Simulation summary

- rock-salt SrO, (110) plane strained biaxially by +3%, remaining dimensions unchanged: HSE06+BSE binding energy of the lowest direct exciton 0.418 eV, energy of the lowest bright exciton 4.422 eV, refractive index at 589 nm with excitons 2.076 [experiment: unstrained SrO (Fm-3m): refractive index = 1.87 (at 589.3 nm, 293 K)]
- rhombohedral SnSrF6 (space group R-3): HSE06+BSE binding energy of the lowest direct exciton 3.336 eV, energy of the lowest bright exciton 5.360 eV, refractive index at 589 nm with excitons 1.430
- rhombohedral LaHI2 (space group R3m): HSE06+BSE (remark: doubtful) binding energy of the lowest direct exciton 0.478 eV, energy of the lowest bright exciton 3.535 eV, refractive index at 589 nm with excitons 2.423
- huntite-type Al3YB4O12, pressure: 12 GPa: HSE06+BSE binding energy of the lowest direct exciton 1.404 eV, energy of the lowest bright exciton 6.518 eV, refractive index at 589 nm with excitons 1.822 [experiment: Al3YB4O12 (R32) at ambient pressure: refractive index = 1.7553 (at 1064 nm, in the basal plane)]
- monoclinic Y2Si2O7 (space group P21/m): HSE06+BSE binding energy of the lowest direct exciton 0.956 eV, refractive index at 589 nm with excitons 1.786 [experiment: Y2Si2O7 (phase not stated): refractive index = 1.731 (at 589 nm, least principal value)]
- ilmenite-type NbLiO3 (space group R-3): G0W0+BSE binding energy of the lowest direct exciton 1.010 eV, energy of the lowest bright exciton 5.429 eV, refractive index at 589 nm with excitons 2.104 [experiment: NbLiO3 (R3c): refractive index = 2.2 (average index)]
- rhombohedral Rb3SbF6 (space group R3): HSE06+BSE binding energy of the lowest direct exciton 1.894 eV, energy of the lowest bright exciton 3.818 eV, refractive index at 589 nm with excitons 1.650
- tetragonal MoHgO4 (space group I41/a): HSE06+BSE binding energy of the lowest direct exciton 0.356 eV, refractive index at 589 nm with excitons 2.562
- bcc Ar (space group Im-3m): G0W0+BSE binding energy of the lowest direct exciton 2.567 eV, energy of the lowest bright exciton 10.84 eV, refractive index at 589 nm with excitons 1.307 [experiment: Ar (solid, Fm-3m): exciton binding energy = 2.1 eV (single crystal, n=1 Frenkel exciton), refractive index = 1.29 (20 K)]
- triclinic C3H5NTe2 (space group P-1), pressure: 1 GPa: G0W0+BSE binding energy of the lowest direct exciton 0.907 eV, energy of the lowest bright exciton 3.217 eV, refractive index at 589 nm with excitons 2.238
- Mg2Sc2O5 (space group P63/mmc), -1.5% uniaxial strain along [1-100]: HSE06+BSE binding energy of the lowest direct exciton 0.637 eV, refractive index at 589 nm with excitons 1.973
- monoclinic SiF4 (space group C2/c): HSE06+BSE binding energy of the lowest direct exciton 3.300 eV, energy of the lowest bright exciton 8.074 eV, refractive index at 589 nm with excitons 1.358
- Zr2La2O7 pyrochlore: HSE06+BSE (remark: doubtful) binding energy of the lowest direct exciton 0.579 eV, refractive index at 589 nm with excitons 2.086
- monoclinic benzene (C6H6) (space group P21/c), at 0.5 GPa: HSE06+BSE binding energy of the lowest direct exciton 2.039 eV, refractive index at 589 nm with excitons 1.918
- cubic Ne (space group Im-3m), pressure: 1.5 GPa: HSE06+BSE binding energy of the lowest direct exciton 3.726 eV, energy of the lowest bright exciton 11.29 eV, refractive index at 589 nm with excitons 1.182 [experiment: Ne (solid, Fm-3m) at ambient pressure: exciton binding energy = 4.1 eV (Frenkel exciton, gap minus lowest exciton energy)]
- HCl (space group Pnma), at 1.5 GPa: HSE06+BSE binding energy of the lowest direct exciton 1.486 eV, refractive index at 589 nm with excitons 1.777
- 2H-AlCuO2 (space group P63/mmc), [1-100]–[0001] shear strain: +2.25%: HSE06+BSE binding energy of the lowest direct exciton 0.591 eV, energy of the lowest bright exciton 3.582 eV, refractive index at 589 nm with excitons 2.459
- BeO (space group P42/mnm): HSE06+BSE binding energy of the lowest direct exciton 0.744 eV, onset of strong absorption (10 per μm) 8.366 eV, reflectance at 589 nm 7.482 %, refractive index at 589 nm 1.753, refractive index at 193 nm 1.948, extinction coefficient at 193 nm 0.000 [experiment: BeO (bromellite (wurtzite type), P63mc): refractive index = 1.719 (at 589 nm); BeO (wurtzite, P63mc): exciton binding energy = 175 meV]
- δ-AlK3F6, (001) plane strained biaxially by +1%: G0W0+BSE binding energy of the lowest direct exciton 1.754 eV, refractive index at 589 nm with excitons 1.382 [experiment: unstrained AlK3F6 (I41/a): refractive index = 1.377 (at 589 nm)]
- trigonal S (space group P3221), (11-20) plane strained biaxially by +4.5%: G0W0+BSE binding energy of the lowest direct exciton 0.860 eV, refractive index at 589 nm with excitons 2.414 [experiment: unstrained S (α, orthorhombic, Fddd): refractive index = 2.0377 (at 589 nm, orthorhombic)]
- SiH3F2NOS (space group P-1), at 0.5 GPa: HSE06+BSE binding energy of the lowest direct exciton 2.416 eV, energy of the lowest bright exciton 5.653 eV, refractive index at 589 nm with excitons 1.629
- CsRbH2Cl4 (space group I422), at 0.5 GPa: HSE06+BSE binding energy of the lowest direct exciton 0.988 eV, energy of the lowest bright exciton 5.731 eV, refractive index at 589 nm with excitons 1.755
- monoclinic Ge2ZrF8 (space group C2/m), under uniaxial strain of +1% in the [010] direction: HSE06+BSE binding energy of the lowest direct exciton 1.190 eV, energy of the lowest bright exciton 4.523 eV, refractive index at 589 nm with excitons 1.855
- ZrMoWO8 (space group Cm), at 3 GPa: G0W0+BSE binding energy of the lowest direct exciton 0.987 eV, energy of the lowest bright exciton 3.974 eV, refractive index at 589 nm with excitons 2.274